Calculated properties

Q: What does r2SCAN give for cubic CaMn₆O₈ [Fm-3m]?
A: The largest spin moment on one atom is 4.120 μB.

Q: What does GW (G0W0 from PBE) give for rhombohedral Al₂PSb [R3m] (under biaxial strain of +1% in the (0001) plane)?
A: The theoretical smallest direct gap is 1.084 eV.